crystal; symmetry; system; method; remark; result
ZrNi6Al; P4/mmm, no. 123; -; EAM (force field); -; "elastic constant C44 67.68 GPa; Poisson's ratio from the Hill-averaged bulk and shear moduli 0.335; longitudinal sound speed in the polycrystalline material 4.886 km/s; polycrystalline shear wave velocity 2.436 km/s; ΘD (elastic) 350.8 K"
CsRbAuSb; P21/m, no. 11; fixed CsRbAgSb cell; PBEsol; doubtful; static dielectric constant 13.5
TaAu4; C2/m, no. 12; -; PBEsol; -; B0 198 GPa
V2H; C222; on the lattice of Ta2H; r²SCAN; -; "average nearest-neighbor distance 1.987 Å; mean bond length between the V site and its 2 nearest neighbours 1.987 Å"